HSE06 hybrid DFT predicts that Ga-site Ta in β-Ga<sub>2</sub>O<sub>3</sub> [C2/m, monoclinic] (charge +1, spin 1/2, on the Ga site with 6 O at a mean 2.00 Å, about Cs symmetry, nucleus: Ga with 4 O at 1.83 to 1.85 Å, 3.34 Å from the atom with the most spin, mean of 2 alike) (remark: sensitive to the k-mesh; rough, as it's sensitive to the k-mesh; the isotropic part lacks core polarization) has a ⁶⁹Ga isotropic hyperfine coupling of 57.0 MHz and an axial hyperfine coupling constant b of ⁶⁹Ga (with A∥ = a + 2b) of 2.06 MHz.
HSE06 hybrid DFT gives Al-site Pt in alpha-Al<sub>2</sub>O<sub>3</sub> [R-3c, rhombohedral] (charge +2, spin 1/2, about C1 symmetry, nucleus: O with 3 Al at 1.92 to 2.11 Å and 1 Pt at 1.95 Å, 1.95 Å from the atom with the most spin) a ¹⁷O isotropic hyperfine coupling constant of -2.47 MHz, a uniaxial hyperfine constant b of the oxygen-17 nucleus (A∥ = a + 2b) of -8.65 MHz, a ¹⁷O quadrupole coupling constant of -6.04 MHz, an electric field gradient asymmetry parameter of 0.61, a local spin population from Voronoi analysis of 0.040 electrons and a s-orbital spin population in the atom's PAW sphere of 0.001 electrons.
r2SCAN meta-GGA predicts that the recoil ejection of Mo from the surface of pristine Mo(100) after an uptake of 1.3 S atoms nm⁻² (out-of-plane outward kick to Mo, surface bonds 9 Mo-Mo and 1 Mo-S, 1.42 Å below the highest atom, 0.79 nm² cell, T 0 K) (remark: this method missed its lab check on differences between elements' cohesive energies; r2SCAN probably overstates the slab's magnetism) has a vertical dissociation energy for removing a neutral molybdenum atom at fixed geometry of 6.60 eV.
r2SCAN+rVV10 predicts that the band of the O-H stretch of hydrogen-bonded OH bonded to Al, Ga and In (one mode per cell) at the reacting site after the step O-H* + O-AlMe2* → (O)2AlMe* + CH4 (earlier: AlMe3 monomer binds at O-H and loses Me as CH4) on amorphous InGaZnO<sub>4</sub> surface carrying 6.9 × 10¹⁴ OH/cm² (A<sub>cell</sub> = 1.2 nm²) (remark: such values missed their lab check in r2SCAN+rVV10; one small patch, and a learned potential made the glass; noisy force constants; the product may have lower forms) has a harmonic wavenumber of 3160 cm⁻¹ and a vibrational wavenumber in the harmonic approximation with hydrogen exchanged for deuterium of 2307 cm⁻¹.
r2SCAN meta-GGA predicts that a Ga dangling bond (backed by three N) with added O near the interface of SiO2 on the polar faces of Al0.25Ga0.75N (0.6 Å into the Al0.25Ga0.75N from interface 1, the metal face, (0001), of Al0.25Ga0.75N against SiO2) (remark: one site in one model; the site was built around H, so may be tight; a lower structure may be missing; the passivant also bonds to other atoms; not checked against measurements) has an E<sub>pass</sub> (vs. O<sub>2</sub> molecules, E<sub>F</sub> at Al<sub>0.25</sub>Ga<sub>0.75</sub>N midgap, exothermic if negative) of -1.59 eV and a passivation reaction energy (negative if exothermic) from H2O, releasing H2 (Fermi level at mid-gap of Al0.25Ga0.75N) of 0.89 eV.
B3LYP-D4/C-PCM predicts that the intermediate in the aqueous cleavage of the Ge-Ge bond of GeH2(GeH3)-GeH3 (a cluster model of germanium) by water (2 further explicit waters, in pure water, direct path with no adduct; at this point: with the bond broken and a new group on the center) has a length of the Ge–Ge bond to the leaving group of 4.570 angstrom, a d(Ge–O) of the new bond of 1.866 angstrom and an entering group–reaction centre–leaving group bond angle of 50 deg.
B3LYP-D4/C-PCM gives the transition state of the first step of aqueous silicon–nitrogen bond cleavage by H<sub>2</sub>F<sub>3</sub>⁻ in the silicon nitride model compound Si(NHSiH<sub>3</sub>)(NH<sub>2</sub>)<sub>2</sub>–NHSiH<sub>3</sub> (3 further explicit waters, etchant at 1 mol/L, associative path; at this point: Si-F forms) a d(Si–N) for the bond to the leaving group of 1.716 angstrom, a modulus of the imaginary frequency ω<sub>i</sub> of 44 cm⁻¹, a forming Si–F bond distance of 2.714 angstrom and a bond angle between the attacking and departing groups of 173 deg.
r2SCAN meta-GGA predicts that an O atom (of a hydroxyl; neighbours Ga at 1.86 Å (which has 4 O), Zn at 2.05 Å (4 O); H at 0.983 Å; 0.98 Å from the defect) at interstitial H (charge -1; as a hydroxyl; nearest metals Ga at 2.4 Å, Zn at 2.4 Å, Zn at 2.8 Å, Zn at 3.0 Å and Zn at 3.1 Å) in amorphous gallium zinc oxide with an atomic Ga:Zn ratio of 1:5 (remark: such values missed their lab check; a learned potential made the glass; metals trap two of the electrons, and in HSE06 such forms are almost never as stable as charge +1; includes a lasting rearrangement of the glass) has an oxygen-17 quadrupolar coupling C_Q of -5.77 MHz and a quadrupolar asymmetry parameter η<sub>Q</sub> of 0.48.
HISS predicts that a single H₂O (molecular or dissociated into 2 OH) in a-InZnO (In:Zn = 1:3) (average over sites adjacent to voids) (remark: a learned potential made the glass; not checked against measurements, and a related check on crystals missed; the sites that gave a value needn't be typical) has a relative energy of the two-OH form (intact molecule taken as zero) of -0.56 eV.
HISS gives W on Hf's site near the interface of monoclinic HfO2(001) on amorphous SiO2 (1.1 Å into the monoclinic HfO2 from interface 2, at a site bonded to 7 O) (remark: one site in one model; includes a wider rearrangement of the stack; the same calculation in HSE06 missed its lab check) an effective electron correlation energy, U_eff, of the defect in charge state -1 of 0.60 eV and an effective electron correlation energy, U_eff, of the defect in charge state -2 of 0.05 eV.
harmonic transition-state theory on optB88-vdW//rev-vdW-DF2 gives the reaction Rh(CH2CHCH2)(CO)2* → Rh(CO)2* + CH2CHCH2* on Rh(111) precovered with 9.9 H per nm² (1.01 nm² cell) (remark: the same calculation in rev-vdW-DF2 missed its lab check on clean surfaces' barriers; the barrier may be too high, as the path starts above the reactants' lowest state; may be too fast, as any rise to the separated fragments isn't counted) a log10 of the forward rate constant in s⁻¹ at 200 °C of -3.2, a log10 of the forward rate constant in s⁻¹ at 300 °C of -0.4, a log10 of the forward rate constant in s⁻¹ at 400 °C of 1.5 and a base-10 logarithm of the reaction probability per incident gas molecule at 300 °C, if not blocked by the layer of 0.0.
DD-PBE0 on HSE06 geometries gives Si-site Mn in 3C-SiC [F-43m, cubic] (3C polytype, charge -1, spin 2, about Cs symmetry, nucleus: Si with 4 C at 1.83 to 1.89 Å, 3.11 Å from the atom with the most spin) (remark: the isotropic part lacks core polarization) a ²⁹Si isotropic hf coupling (A<sub>xx</sub> + A<sub>yy</sub> + A<sub>zz</sub>)/3 of -6.87 MHz and a ²⁹Si anisotropic HFCC A<sub>aniso</sub> (A∥ = A<sub>iso</sub> + 2A_aniso) of -0.47 MHz.
HISS predicts that a Ga vacancy near the interface of pseudomorphic Al0.25Ga0.75N on GaN(0001) (3.6 Å into the GaN from interface 1, the Ga face, (0001), of GaN against Al0.25Ga0.75N, at a site bonded to 4 N) (remark: one site in one model; a metastable level in HSE06; the defect moves or rebonds away from this site; a broken-symmetry spin state; the same calculation in HSE06 missed its lab check) has a +2/+1 trap level above the GaN valence band edge of 0.32 eV.
HSE06 ΔSCF predicts that an O atom (bonded to 2 Si at 1.62 to 1.68 Å with an angle of 132°; 3.5 Å from the defect's centre; 0.8 Å into the amorphous SiO2 from the Si/SiO2 interface at the channel's upper face) at a Si dangling bond (backed by three Si) (charge -1; 0.2 Å into the Si from the Si/SiO2 interface at the channel's upper face) in a stack of film of Al<sub>2</sub>O<sub>3</sub> on SiO<sub>2</sub>-covered Si(001) (remark: atoms' shifts narrowly missed their lab check; one small model of the interface) has an O 1s XPS chemical shift from the mean line inside the amorphous SiO<sub>2</sub> on the top face of the channel in the defect-free stack of -1.67 eV.
r2SCAN meta-GGA predicts that polar orthorhombic (Pca21) Hf<sub>0.75</sub>Zr<sub>0.25</sub>O<sub>2</sub> with Al on 6.25% of the cation sites and compensating vacancies on 1.56% of the O sites (cell and ions relaxed to zero stress, single Hf<sub>23</sub>Zr<sub>7</sub>Al<sub>2</sub>O<sub>63</sub> SQS cell) (remark: not checked against measurements) has a Hill-averaged bulk modulus of 197 GPa and a Hill-averaged shear modulus of 92 GPa.
r2SCAN meta-GGA gives an In atom (with a share of the trapped electrons; neighbours O at 2.13, 2.20, 2.37 and 2.42 Å; nearest metal Zn at 2.82 Å; 5.24 Å from the defect) at interstitial H (charge -1; as a hydroxyl; nearest metals Ga at 2.5 Å, In at 2.7 Å, In at 2.8 Å, In at 3.0 Å and Ga at 3.0 Å) in amorphous In-Ga-Zn oxide (In:Ga:Zn = 2:3:1) (remark: not checked against measurements; a learned potential made the glass; it may ionize in a larger cell; metals trap two of the electrons, and in HSE06 such forms are almost never as stable as charge +1; without the cell's charged background, about 0.2 eV higher per unit of positive charge; with the core hole its sign may differ) an In 1s binding energy shift in the initial-state approximation, relative to the In mean in the pristine film of 0.12 eV and a ΔE<sub>B</sub>(In 1s, initial state) with respect to the same site in the defect-free cell of 0.12 eV.
binary-encounter-Bethe (BEB) theory on G0W0 levels//ωB97X-D3(BJ) predicts that gaseous GeBr2I2 (name: dibromodiiodogermane) (remark: not checked against measurements) has an electron-impact ionisation rate coefficient for Maxwellian electrons at kT = 2 eV of 9.1e-16 m³/s, an electron-impact ionisation rate coefficient for Maxwellian electrons at kT = 3 eV of 7.1e-15 m³/s, an electron-impact ionisation rate coefficient for Maxwellian electrons at kT = 5 eV of 4.3e-14 m³/s and an electron-impact ionisation rate coefficient for Maxwellian electrons at kT = 10 eV of 1.9e-13 m³/s.
PBE0-D3(BJ)/SMD//B3LYP-D4 predicts that aqueous-phase scission of the indium–arsenic bond in InCl<sub>2</sub>(H<sub>2</sub>O)-AsH<sub>2</sub> (a molecular model for InAs) by H<sub>3</sub>PO<sub>4</sub> (3 extra explicit H2O, [etchant] = 1 M, incoming ligand coordinates to the metal first) (remark: this method missed its lab check; includes the metal's uptake of water; the metal may hold too few waters) has a G(first intermediate) − G(separated reactants) at 25 °C (intermediate with the bond intact and a new non-water group on the metal) of -19.3 kJ mol⁻¹ and a free energy of the second transition state (2 hydrogen transfers) with respect to the isolated reactants at 25 °C of 58.2 kJ mol⁻¹.
PBEsol on HSE06 geometries predicts that a defect pair of a H interstitial and La-site Zr in hexagonal La<sub>2</sub>O<sub>3</sub> [P-3m1, trigonal] (charge +1, spin 1/2, about C1 symmetry, nucleus: O with 1 Zr at 2.17 Å and 3 La at 2.48 to 2.57 Å, 2.52 Å from the atom with the most spin) (remark: this charge is never the stable one) has a ¹⁷O isotropic hyperfine coupling constant of -9.17 MHz, a uniaxial hyperfine constant b of the oxygen-17 nucleus (A∥ = a + 2b) of -3.99 MHz, a ¹⁷O quadrupole coupling constant of -0.81 MHz and a local spin population from Voronoi analysis of 0.033 electrons.
r2SCAN meta-GGA gives an O dangling bond (backed by one Si) near the interface of SiO2 on the polar faces of 4H-SiC (3.3 Å into the amorphous SiO2 from interface 1, the Si face, (0001), of 4H-SiC against SiO2, total charge +1, reaction: among the atoms of O-H + H on an anion, a step that breaks Si-C, O-H and O-H and forms C-H and O-H) (remark: one path at one site in one model; a more direct path may be much lower; an end point may not be fully relaxed; more than one step, with one saddle converged; the same calculation in HSE06 missed its lab check) a transition-state energy relative to the neutral dangling bond, gas-phase H<sub>2</sub> and a hole at the 4H-SiC valence-band maximum of -2.59 eV.
r2SCAN with semicore states predicts that an O atom (bonded to 2 Ga and 1 Zn at 1.83 to 2.01 Å) (the lower in coupling of 2 such) in amorphous gallium zinc oxide with an atomic Ga:Zn ratio of 2:1 (sample 8, generated by quenching, no defect introduced) (remark: such values missed their lab check; a learned potential made the glass) has an oxygen-17 quadrupolar coupling C_Q of 5.01 MHz.
ωB97M-V/SMD//B3LYP-D4 with 12 explicit outer waters and a learned potential's vibrations gives the aqueous conversion of [Co(C2H7NO)2(H2O)2]³⁺ (octahedral, singlet, ligand bound by 2 alcohol OH and 2 amine N, protonated at coordinated alcohol O ×2) to [Co(C2H7NO)2(H2O)4]³⁺ (octahedral, singlet, ligand bound by 2 amine N, protonated at alcohol O ×2) (balanced by liquid water; ligand, in any protonation state: ethanolamine) (remark: not checked against measurements; unsure by about 10 kJ/mol) a ΔG° at 25 °C of 54.0 kJ mol⁻¹.
harmonic transition-state theory on rev-vdW-DF2 gives the reaction Ir(EtCp)(chd)* → Ir(cyclo[CH2CHCHCHCHCH])(EtCp)* + H* on Ir(111) precovered with 1.2 (EtCp) per nm² (1.61 nm² cell, chd: 1,3-cyclohexadiene) (remark: this method missed its lab check on clean surfaces' barriers; may be too fast, as any rise to the separated fragments isn't counted) a log10 of the forward rate constant in s⁻¹ at 200 °C of 6.8, a log10 of the forward rate constant in s⁻¹ at 300 °C of 8.0 and a log10 of the forward rate constant in s⁻¹ at 400 °C of 8.9.
ωB97X-D3(BJ) gives the transition state of the gas-phase protolysis Ru(C2H5)Cp(CO)2 + CH3OH → Ru(CH3O)Cp(CO)2 + C2H6 (singlet path, step 1 of 2) a r(H–C) for the bond made in the reaction of 1.44 angstrom and a H-C Mayer bond order (bond formed by the reaction) of 0.38.